First-principles data

| formula | case | method | remark | result |
|---|---|---|---|---|
| reaction Ru(EtCp)2* → Ru(cyclo[C(CH2CH3)CCHCHCH])(EtCp)* + H* on Ru(10-15) precovered with 5.9 NH per nm² | supercell area of 1.69 nm² | optB88-vdW//rev-vdW-DF2 | the same calculation in rev-vdW-DF2 missed its lab check on clean surfaces' barriers; the layer rearranges into a higher form than its reference, and a lower one may exist; the search may have missed a lower arrangement of the layer; the barrier may be too low, as DFT didn't follow the whole path | transition-state energy relative to the gas-phase reactant -0.91 eV; transition-state energy relative to that on the clean surface, both referenced to the gas phase 1.50 eV |
| splitting of adsorbed Al(C2H5)2Cp into adsorbed Al(C2H5)Cp and adsorbed C<sub>2</sub>H<sub>5</sub> on Al/Ru-terminated RuAl(110) | - | r²SCAN+rVV10//rev-vdW-DF2 | the same calculation in rev-vdW-DF2 missed its lab check; the slab's lower magnetic state isn't used | transition-state energy relative to the gas-phase reactant -3.43 eV |
| reaction Rh(Me-amd)(CO)2* → Rh(CO)2* + Me-amd* on Rh(111) precovered with 23.5 B per nm² | 1.57 nm² cell, Me-amd: N,N'-dimethylacetamidinate | optB88-vdW//rev-vdW-DF2 | the same calculation in rev-vdW-DF2 missed its lab check on clean surfaces' barriers; the layer has a lower arrangement that the search missed; the surface itself rearranges; the search may have missed a lower arrangement of the layer; DFT didn't follow the whole path | transition-state energy relative to the gas-phase reactant -2.18 eV |
| elementary step CH<sub>3</sub>OH* → CH<sub>3</sub>* + OH* over Mo(110) in the presence of 7.1 preadsorbed CO species per nm² | supercell area of 1.12 nm² | r²SCAN+rVV10//rev-vdW-DF2 | the same calculation in rev-vdW-DF2 missed its lab check on clean surfaces' barriers; a lower path, on which other bonds change too, may exist; any barrier to entering the layer is left out | transition-state energy relative to the gas-phase reactant -0.09 eV |
| reaction NiCp(NO)* → Ni(Cp)* + NO* on Si-terminated NiSi2(111) precovered with 7.8 Cl per nm² | supercell area of 1.15 nm² | rev-vdW-DF2 | this method missed its lab check on clean surfaces' barriers; the surface itself rearranges; the layer rearranges into a higher form than its reference, and a lower one may exist; any barrier to entering the layer is left out; only an estimate, as no saddle converged | transition-state energy relative to the gas-phase reactant 0.71 eV |
| reaction Ti(C6H6)2* → Ti(cyclo[CCHCHCHCHCH])(C6H6)* + H* on Si-terminated C54-TiSi2(111) precovered with 5.5 I per nm² | supercell area of 1.82 nm² | RPBE//rev-vdW-DF2 | the barrier may be too low, as DFT didn't follow the whole path; any barrier to entering the layer is left out | transition-state energy relative to the gas-phase reactant 1.94 eV |
| the reaction Ni(CO)4* → Ni(CO)3* + CO* on Ni-terminated δ-Ni2Si(100) (axes b < a < c) precovered with 4.8 I per nm² | 1.05 nm² cell | optB88-vdW//rev-vdW-DF2 | the same calculation in rev-vdW-DF2 missed its lab check on clean surfaces' barriers; the saddle has no imaginary mode on a rigid slab; the layer rearranges into a higher form than its reference, and a lower one may exist | transition-state energy relative to the gas-phase reactant -1.87 eV |
| reaction Al(CH3)3* → Al(CH3)2* + CH3* on Al-terminated θ-CuAl2(001) precovered with 3.8 (Cp) per nm² | supercell area of 1.83 nm² | r²SCAN+rVV10//rev-vdW-DF2 | the same calculation in rev-vdW-DF2 missed its lab check on clean surfaces' barriers; the barrier may be far too high, as the path may not begin at the reactant's lowest pose; the surface itself rearranges; the layer rearranges into a higher form than its reference, and a lower one may exist; the search may have missed a lower arrangement of the layer | transition-state energy relative to the gas-phase reactant 0.62 eV |